Computed values

## TiNb2Ge6 (C222)
r2SCAN meta-GGA results
remark: metallic, and in good metals electrons carry most of the heat
ratio of bulk to shear moduli (K/G): 1.27
longitudinal wave velocity: 6.23 km/s
transverse wave speed c_T: 3.86 km/s
Debye velocity: 4.26 km/s
Debye temperature T_D: 503 K
κ_min: 1.2 W/(m K)

## C18H10FeN6Ni (Pnnm)
r2SCAN+rVV10 results
ratio of bulk to shear moduli (K/G): 2.16
longitudinal wave velocity: 4.96 km/s
transverse wave speed c_T: 2.66 km/s
Debye velocity: 2.97 km/s
Debye temperature T_D: 396 K
κ_min: 1.2 W/(m K)

## zirconium(IV) fluoride (P-1)
r2SCAN meta-GGA results
ratio of bulk to shear moduli (K/G): 1.99
longitudinal wave velocity: 5.42 km/s
transverse wave speed c_T: 2.97 km/s
Debye velocity: 3.31 km/s
Debye temperature T_D: 426 K
κ_min: 1.2 W/(m K)

## ZnIrCaGe2 (I-4m2)
r2SCAN meta-GGA results
remark: metallic, and in good metals electrons carry most of the heat
ratio of bulk to shear moduli (K/G): 2.60
longitudinal wave velocity: 4.29 km/s
transverse wave speed c_T: 2.16 km/s
Debye velocity: 2.42 km/s
Debye temperature T_D: 275 K
κ_min: 0.69 W/(m K)

## Nb2IrGa (Pmmm)
r2SCAN meta-GGA results
remark: metallic, and in good metals electrons carry most of the heat
ratio of bulk to shear moduli (K/G): 2.39
longitudinal wave velocity: 5.33 km/s
transverse wave speed c_T: 2.76 km/s
Debye velocity: 3.09 km/s
Debye temperature T_D: 366 K
κ_min: 0.95 W/(m K)

## Ir4Co5 (I4/mmm)
r2SCAN meta-GGA results
remark: metallic, and in good metals electrons carry most of the heat
ratio of bulk to shear moduli (K/G): 2.14
longitudinal wave velocity: 5.25 km/s
transverse wave speed c_T: 2.81 km/s
Debye velocity: 3.14 km/s
Debye temperature T_D: 403 K
κ_min: 1.1 W/(m K)

## BaAgF4 (C2/c)
r2SCAN meta-GGA results
ratio of bulk to shear moduli (K/G): 2.30
longitudinal wave velocity: 2.99 km/s
transverse wave speed c_T: 1.57 km/s
Debye velocity: 1.76 km/s
Debye temperature T_D: 206 K
κ_min: 0.53 W/(m K)

## CaLaCrTiO6 (Pc)
r2SCAN+U results
ratio of bulk to shear moduli (K/G): 1.85
longitudinal wave velocity: 7.79 km/s
transverse wave speed c_T: 4.37 km/s
Debye velocity: 4.86 km/s
Debye temperature T_D: 641 K
κ_min: 1.8 W/(m K)

## Mn4YB4 (P2/c)
r2SCAN meta-GGA results
remark: metallic, and in good metals electrons carry most of the heat
ratio of bulk to shear moduli (K/G): 1.30
longitudinal wave velocity: 7.37 km/s
transverse wave speed c_T: 4.54 km/s
Debye velocity: 5.01 km/s
Debye temperature T_D: 671 K
κ_min: 1.9 W/(m K)

## Sn6PdBa2 (P-3m1)
r2SCAN meta-GGA results
remark: metallic, and in good metals electrons carry most of the heat
ratio of bulk to shear moduli (K/G): 1.59
longitudinal wave velocity: 3.01 km/s
transverse wave speed c_T: 1.76 km/s
Debye velocity: 1.95 km/s
Debye temperature T_D: 189 K
κ_min: 0.38 W/(m K)

## C2H5IN6PbS (P21/c)
r2SCAN+rVV10 results
ratio of bulk to shear moduli (K/G): 2.67
longitudinal wave velocity: 3.00 km/s
transverse wave speed c_T: 1.50 km/s
Debye velocity: 1.68 km/s
Debye temperature T_D: 210 K
κ_min: 0.59 W/(m K)

## HgPd5Se (P4/mmm)
r2SCAN meta-GGA results
remark: metallic, and in good metals electrons carry most of the heat
ratio of bulk to shear moduli (K/G): 3.37
longitudinal wave velocity: 4.19 km/s
transverse wave speed c_T: 1.93 km/s
Debye velocity: 2.18 km/s
Debye temperature T_D: 254 K
κ_min: 0.69 W/(m K)

## BaPdGe2 (Pmmn)
r2SCAN meta-GGA results
remark: metallic, and in good metals electrons carry most of the heat
ratio of bulk to shear moduli (K/G): 2.78
longitudinal wave velocity: 3.60 km/s
transverse wave speed c_T: 1.78 km/s
Debye velocity: 2.00 km/s
Debye temperature T_D: 205 K
κ_min: 0.48 W/(m K)

## MnMg4Te4S (I-4)
r2SCAN+rVV10 results
ratio of bulk to shear moduli (K/G): 3.07
longitudinal wave velocity: 4.05 km/s
transverse wave speed c_T: 1.93 km/s
Debye velocity: 2.17 km/s
Debye temperature T_D: 207 K
κ_min: 0.45 W/(m K)

## Zr6PtGa (Pm-3)
r2SCAN meta-GGA results
remark: metallic, and in good metals electrons carry most of the heat
ratio of bulk to shear moduli (K/G): 2.61
longitudinal wave velocity: 4.63 km/s
transverse wave speed c_T: 2.33 km/s
Debye velocity: 2.61 km/s
Debye temperature T_D: 285 K
κ_min: 0.69 W/(m K)

## Ga2Co4FeV (R-3m)
r2SCAN meta-GGA results
remark: metallic, and in good metals electrons carry most of the heat
ratio of bulk to shear moduli (K/G): 1.92
longitudinal wave velocity: 6.22 km/s
transverse wave speed c_T: 3.45 km/s
Debye velocity: 3.84 km/s
Debye temperature T_D: 504 K
κ_min: 1.4 W/(m K)

## GaNa2KO3 (Pnma)
r2SCAN meta-GGA results
ratio of bulk to shear moduli (K/G): 1.69
longitudinal wave velocity: 5.82 km/s
transverse wave speed c_T: 3.35 km/s
Debye velocity: 3.72 km/s
Debye temperature T_D: 455 K
κ_min: 1.2 W/(m K)

## C10H12AgF3N2O2 (P-1)
r2SCAN+rVV10 results
ratio of bulk to shear moduli (K/G): 3.34
longitudinal wave velocity: 3.60 km/s
transverse wave speed c_T: 1.66 km/s
Debye velocity: 1.88 km/s
Debye temperature T_D: 266 K
κ_min: 0.87 W/(m K)

## Ir2Rh6Mo (C2/m)
r2SCAN meta-GGA results
remark: metallic, and in good metals electrons carry most of the heat
ratio of bulk to shear moduli (K/G): 1.74
longitudinal wave velocity: 6.09 km/s
transverse wave speed c_T: 3.47 km/s
Debye velocity: 3.86 km/s
Debye temperature T_D: 477 K
κ_min: 1.2 W/(m K)

## NbNaN2 (R-3m)
r2SCAN meta-GGA results
ratio of bulk to shear moduli (K/G): 1.39
longitudinal wave velocity: 7.48 km/s
transverse wave speed c_T: 4.53 km/s
Debye velocity: 5.01 km/s
Debye temperature T_D: 653 K
κ_min: 1.8 W/(m K)

## Mg2Co3Sb (R-3m)
r2SCAN meta-GGA results
remark: metallic, and in good metals electrons carry most of the heat
ratio of bulk to shear moduli (K/G): 1.69
longitudinal wave velocity: 5.47 km/s
transverse wave speed c_T: 3.14 km/s
Debye velocity: 3.49 km/s
Debye temperature T_D: 418 K
κ_min: 1.1 W/(m K)

## ZnIrFe2 (P4/mmm)
r2SCAN meta-GGA results
remark: metallic, and in good metals electrons carry most of the heat
ratio of bulk to shear moduli (K/G): 2.59
longitudinal wave velocity: 5.00 km/s
transverse wave speed c_T: 2.52 km/s
Debye velocity: 2.83 km/s
Debye temperature T_D: 358 K
κ_min: 1.0 W/(m K)

## SnSc2MgO6 (R3)
r2SCAN meta-GGA results
ratio of bulk to shear moduli (K/G): 2.05
longitudinal wave velocity: 7.72 km/s
transverse wave speed c_T: 4.20 km/s
Debye velocity: 4.68 km/s
Debye temperature T_D: 618 K
κ_min: 1.8 W/(m K)

## C13H11CoNO6 (P-1)
r2SCAN+rVV10 results
ratio of bulk to shear moduli (K/G): 2.98
longitudinal wave velocity: 4.80 km/s
transverse wave speed c_T: 2.31 km/s
Debye velocity: 2.60 km/s
Debye temperature T_D: 368 K
κ_min: 1.2 W/(m K)